DFT results

Within GGA-PBEsol, a LaSO(110) slab (#64) (13.4 Å film) is found to have an E$_{surf}$ of 1.0 J/m2.
a Pb$_5$Sb(10-10) slab (#155) (3.4 Å film) was studied in DFT-LDA (remark: doubtful: it includes the strain energy of another functional's geometry), where its E$_{surf}$ equals 0.6 J/m2.